DFT results

Within r2SCAN, Ce_Zn-doped Zn2SnO4 (P4122) at 3.12% Zn-site occupancy, 7.7×10²⁰ cm⁻³ (ordered neutral dopants, site CN = 4 (O neighbors), undoped-host lattice (r2SCAN), w/o SOC) (remark: not checked against measurements; the relaxation didn't fully converge) is found to have a mean energy of the second-lowest minority-spin Ce f level in the conduction band (above the valence band edge) of 5.44 eV, a bottom of the second-lowest minority-spin Ce f level in the conduction band (above the valence band edge) of 5.41 eV, a top of the second-lowest minority-spin Ce f level in the conduction band (above the valence band edge) of 5.55 eV, a filling of the second-lowest minority-spin Ce f level in the conduction band of 0.0 % and a share on Ce of the second-lowest minority-spin Ce f level in the conduction band of 66 %.